Calculated properties

Within r2SCAN+rVV10, cadmium tin arsenide (CdSnAs₂) in P4̄m2, tetragonal is found to have an energy of formation of -0.16 eV per atom. Measurements on CdSnAs2 (I-42d) find a formation enthalpy of -0.157 eV/atom.

Within r²SCAN, AlFe₆Ge in P4/mmm, tetragonal is found to have an energy of formation of -0.10 eV per atom.

Within r²SCAN, Ti₄LiN₄ in I4/m, tetragonal is found to have an energy of formation of -1.67 eV per atom.

Within r2SCAN+rVV10, PbSe₂O₆ in P2₁/c, monoclinic is found to have an energy of formation of -0.88 eV per atom.